O-terminated diamond(110) covered by ScNiSi by DFT-r2SCAN -> energy per unit interface area -2.18 J m-2
AlN(0001) covered by VPt3 by DFT-r2SCAN -> energy per unit interface area 1.81 J m-2
AlGaN2(0001) covered by Zr2Pd by DFT-r2SCAN -> energy per unit interface area -0.69 J m-2
ZnO(10-10) covered by TiSb2 by DFT-r2SCAN -> energy per unit interface area -1.80 J m-2
Pb on AlN(10-10) by DFT-r2SCAN -> energy per unit interface area 2.10 J m-2
c-BN(001) covered by NbPtSi by DFT-r2SCAN -> energy per unit interface area 4.05 J m-2
Si(110) covered by AuIn2 by DFT-r2SCAN -> energy per unit interface area 0.91 J m-2
ZnO(10-10) covered by WIr by DFT-r2SCAN -> energy per unit interface area 2.11 J m-2